First-principles data

r2SCAN meta-GGA gives Ir<sub>2</sub>CuGa (space group Fm-3m) an absorption of a small sphere in water (400 to 700 nm) of 17 μm²/μm³ and an absorption of a small sphere in water (700 to 1350 nm) of 7.0 μm²/μm³.

r2SCAN+rVV10 predicts that Cs<sub>4</sub>RbKAs<sub>2</sub> (space group P-6m2) has a mean Bader charge (Cs) of 0.61 e, a mean Bader charge (Rb) of 0.67 e, a mean Bader charge (K) of 0.70 e and a mean Bader charge (As) of -1.91 e.